- MnRhTe (F-43m): SOGGA min. optical phonon freq. at Γ (imag. as negative) 175.3 cm⁻¹
- ordered MgGeAs₁.₅P₀.₅ (C2, #5): MACE-MPA-0 (machine-learned potential) min. optical phonon freq. at Γ (imag. as negative) 71.17 cm⁻¹